Computed values

We ran ωB97X-D3(BJ) on gaseous IrCl3Br⁻ (triplet, anion of: bromotrichloroiridium) and found that its Hirshfeld charge on the Ir atom is 0.17 e, its Hirshfeld charge on each Cl atom is -0.29 e, its Hirshfeld charge on the Br atom is -0.28 e, its Hirshfeld spin population on the Ir atom is 1.52, its Hirshfeld spin population on each Cl atom is 0.12 and its Hirshfeld spin population on the Br atom is 0.12. We ran ωB97X-D3(BJ) on gaseous IrO⁺ (quintet, cation of: iridium monoxide) and found that its Hirshfeld charge on the Ir atom is 1.02 e, its Hirshfeld charge on the O atom is -0.02 e, its Hirshfeld spin population on the Ir atom is 2.90 and its Hirshfeld spin population on the O atom is 1.10. When gaseous Ir(Me-amd)(CO)2⁺ (doublet, cation of: dicarbonyl(N,N'-dimethylacetamidinato)iridium) is calculated with ωB97X-D3(BJ), the Hirshfeld charge on the Ir atom is 0.16 e, the Hirshfeld charge on the N,N'-dimethylacetamidinato ligand is 0.58 e, the Hirshfeld charge on each carbonyl ligand is 0.13 e, the Hirshfeld spin population on the Ir atom is 0.32, the Hirshfeld spin population on the N,N'-dimethylacetamidinato ligand is 0.64 and the Hirshfeld spin population on each carbonyl ligand is 0.02. We ran ωB97X-D3(BJ) on gaseous Ir(OH)2 (name: dihydroxoiridium) (remark: a ground state's spin is unsure) and found that its Hirshfeld charge on the Ir atom is 0.17 e, its Hirshfeld charge on each hydroxo ligand is -0.09 e, its Hirshfeld spin population on the Ir atom is 0.82 and its Hirshfeld spin population on each hydroxo ligand is 0.09. We ran ωB97X-D3(BJ) on gaseous IrI3⁻ (doublet, anion of: iridium triiodide) (remark: a ground state's spin is unsure) and found that its Hirshfeld charge on the Ir atom is -0.09 e, its least positive Hirshfeld charge on one I atom is -0.32 e, its most positive Hirshfeld charge on one I atom is -0.27 e, its Hirshfeld spin population on the Ir atom is 0.84, its lowest Hirshfeld spin population on one I atom is -0.02 and its highest Hirshfeld spin population on one I atom is 0.09. When gaseous IrOF2⁺ (singlet, cation of: difluorooxoiridium) is calculated with ωB97X-D3(BJ), the Hirshfeld charge on the Ir atom is 1.01 e, the Hirshfeld charge on the O atom is 0.07 e and the Hirshfeld charge on each F atom is -0.04 e. When gaseous Ir(CO)(PMe3)⁻ (singlet, anion of: carbonyl(trimethylphosphine)iridium) is calculated with ωB97X-D3(BJ), the Hirshfeld charge on the Ir atom is -0.44 e, the Hirshfeld charge on the carbonyl ligand is -0.41 e and the Hirshfeld charge on the trimethylphosphine ligand is -0.15 e. We ran ωB97X-D3(BJ) on gaseous Ir(MeCp)(cod)⁺ (doublet, cation of: (1,5-cyclooctadiene)(methylcyclopentadienyl)iridium) and found that its Hirshfeld charge on the Ir atom is 0.28 e, its Hirshfeld charge on the methylcyclopentadienyl ligand is 0.37 e, its Hirshfeld charge on the 1,5-cyclooctadiene ligand is 0.35 e, its Hirshfeld spin population on the Ir atom is 0.50, its Hirshfeld spin population on the methylcyclopentadienyl ligand is 0.26 and its Hirshfeld spin population on the 1,5-cyclooctadiene ligand is 0.25. When gaseous Ir(SiH3)(CO)3 (name: tricarbonyl(silyl)iridium) is calculated with ωB97X-D3(BJ), the Hirshfeld charge on the Ir atom is -0.07 e, the Hirshfeld charge on the silyl ligand is -0.09 e, the least positive Hirshfeld charge on one carbonyl ligand is 0.03 e and the most positive Hirshfeld charge on one carbonyl ligand is 0.07 e. We ran ωB97X-D3(BJ) on gaseous IrClBr2⁻ (doublet, anion of: dibromochloroiridium) (remark: a ground state's spin is unsure) and found that its Hirshfeld charge on the Ir atom is -0.01 e, its Hirshfeld charge on the Cl atom is -0.34 e, its least positive Hirshfeld charge on one Br atom is -0.35 e, its most positive Hirshfeld charge on one Br atom is -0.30 e, its Hirshfeld spin population on the Ir atom is 0.85 and its Hirshfeld spin population on the Cl atom is 0.09. When gaseous Ir(hfac) (name: (hexafluoroacetylacetonato)iridium) is calculated with ωB97X-D3(BJ), the Hirshfeld charge on the Ir atom is 0.16 e and the Hirshfeld charge on the hexafluoroacetylacetonato ligand is -0.16 e. When gaseous Ir(OAc)2⁺ (triplet, cation of: bis(acetato)iridium) is calculated with ωB97X-D3(BJ), the Hirshfeld charge on the Ir atom is 0.67 e, the Hirshfeld charge on each acetato ligand is 0.17 e, the Hirshfeld spin population on the Ir atom is 1.71 and the Hirshfeld spin population on each acetato ligand is 0.14. We ran ωB97X-D3(BJ) on gaseous Ir(CO)2(NO) (name: dicarbonyl(nitrosyl)iridium) and found that its Hirshfeld charge on the Ir atom is 0.01 e, its Hirshfeld charge on each carbonyl ligand is 0.02 e and its Hirshfeld charge on the nitrosyl ligand is -0.04 e. We ran ωB97X-D3(BJ) on gaseous IrClBr2 (name: dibromochloroiridium) and found that its Hirshfeld charge on the Ir atom is 0.21 e, its Hirshfeld charge on the Cl atom is -0.10 e, its least positive Hirshfeld charge on one Br atom is -0.06 e, its most positive Hirshfeld charge on one Br atom is -0.05 e, its Hirshfeld spin population on the Ir atom is 1.35 and its Hirshfeld spin population on the Cl atom is 0.25. We ran ωB97X-D3(BJ) on gaseous Ir(EtCp)2 (name: bis(ethylcyclopentadienyl)iridium) and found that its Hirshfeld charge on the Ir atom is 0.12 e, its Hirshfeld charge on each ethylcyclopentadienyl ligand is -0.06 e, its Hirshfeld spin population on the Ir atom is 0.58, its lowest Hirshfeld spin population on one ethylcyclopentadienyl ligand is 0.20 and its highest Hirshfeld spin population on one ethylcyclopentadienyl ligand is 0.22. We ran ωB97X-D3(BJ) on gaseous Ir(O2CH)⁻ (doublet, rearranged, anion of: (formato)iridium) (remark: a ground state's spin is unsure) and found that its Hirshfeld charge on the Ir atom is -0.46 e and its Hirshfeld spin population on the Ir atom is 1.00.